orthorhombic BiIn₂Au₂ in No. 36, (100)-oriented surface, 8.6 Å thick film by r²SCAN -> workfunction 4.28 eV
orthorhombic VAgK₂Se₄ in No. 70, (100)-oriented surface, 7.3 Å thick film by DFT-LDA (remark: doubtful) -> workfunction 4.11 eV
trigonal Ag₃AuPt₂ in No. 164, (0001)-oriented surface, 14.1 Å thick film by vdW-DF-cx -> workfunction 4.95 eV
trigonal ditantalum carbide in No. 162, (10-10)-oriented surface, 7.8 Å thick film by HSE -> workfunction 3.38 eV
La3Bi2Te in Immm, (100) surface, 9.2 Å film by HSE -> workfunction 3.13 eV
monoclinic Al₅Ni₂ in No. 15, (001)-oriented surface, 13.2 Å thick film by GGA-PBEsol -> workfunction 4.47 eV
tantalum(IV) telluride, ultrathin sheet by GGA-PBEsol -> workfunction 4.93 eV
monoclinic Ti₂TaHfSe₈ in No. 12, ultrathin sheet, 1-layer-thick film by HSE06+D3(BJ) (remark: doubtful) -> workfunction 5.07 eV
tetragonal Al₅CoIr₄ in No. 123, (101)-oriented surface, 11.6 Å thick film by r²SCAN (remark: doubtful) -> workfunction 4.21 eV
orthorhombic Zr₃HfN₂ in No. 38, (010)-oriented surface, 3.8 Å thick film by r²SCAN+SOC -> workfunction 3.50 eV
SrPt2CuSi2 in P-3m1, (10-10) surface, 7.2 Å film by r²SCAN+SOC -> workfunction 4.29 eV
monoclinic SnZrTe₄ in No. 10, ultrathin sheet, 1-layer-thick film by rVV10 -> workfunction 5.39 eV
Ni3Si4 in C2/m, (001) surface, 9.0 Å film by DFT-LDA -> workfunction 4.63 eV
cubic MoW₂Nb in No. 216, (110)-oriented surface, 9.0 Å thick film by HSE -> workfunction 4.67 eV
MgCa₄Sr, (110) slab, approximately 8 Å thick, indexed in the ordered unit cell, with Ba on the outermost Ca sites by GGA-PBEsol -> workfunction 2.57 eV
hexagonal silver monofluoride in No. 194, (10-10)-oriented surface, 13.2 Å thick film by r²SCAN+SOC (remark: doubtful) -> workfunction 5.32 eV
Zr3TaSi2 in Fmm2, (110) surface, 9.0 Å film by rMS-RPBEl -> workfunction 3.37 eV
AuCu3-type Sn₃Y, (111)-oriented surface, 8.0 Å thick film by DFT-LDA -> workfunction 4.26 eV
Mg3PtAu2 in P4/mmm, (101) surface, 9.1 Å film by r²SCAN -> workfunction 3.81 eV
tetragonal SnCa₄P in No. 123, (101)-oriented surface, 12.3 Å thick film by GGA-PBEsol -> workfunction 2.10 eV
monoclinic GaFeSc₄ in No. 15, (110)-oriented surface, 12.5 Å thick film by HSE -> workfunction 3.39 eV
trigonal In₇Mg₂ in No. 162, (0001)-oriented surface, 21.9 Å thick film by r²SCAN+SOC (remark: doubtful: the k-mesh, or the interpolation on it, may be too coarse) -> workfunction 4.10 eV
tetragonal Mo₅W₄Nb in No. 123, (110)-oriented surface, 8.9 Å thick film by HSE -> workfunction 4.74 eV
hexagonal Mo₃TaC₂N₂ in No. 187, (11-20)-oriented surface, 7.2 Å thick film by optB88-vdW -> workfunction 4.32 eV
orthorhombic Bi₂Pd₅Sr in No. 71, (001)-oriented surface, 5.7 Å thick film by GGA-PBEsol -> workfunction 4.20 eV
tetragonal RhZrMg₂ in No. 99, (110)-oriented surface, 6.9 Å thick film by r²SCAN -> workfunction 3.82 eV
Ni₂TaP₂, (11-20) slab, approximately 15 Å thick, indexed in the ordered unit cell, with Ru on the outermost Ni sites by r²SCAN -> workfunction 4.62 eV
hexagonal Ga₂CuTi₆ in No. 189, (10-10)-oriented surface, 6.3 Å thick film by HSEsol -> workfunction 4.14 eV
tetragonal Hg₂CuBS₄ in No. 82, (100)-oriented surface, 8.2 Å thick film by r²SCAN (remark: doubtful: a missing or small moment may come from starting with too little spin, or none) -> workfunction 5.46 eV
La8Ag2Al in C2/m, (110) surface, 14.8 Å film by r²SCAN-L -> workfunction 2.71 eV
CrLiSe₂, (11-20) slab, thickness ≈ 7 Å, indexed as {110} in the underlying cubic cell, Na substituted for the outermost Li by EV93 -> workfunction 3.61 eV
TiCrC in R3m, (11-20) surface, 10.3 Å film by DFT-LDA -> workfunction 3.31 eV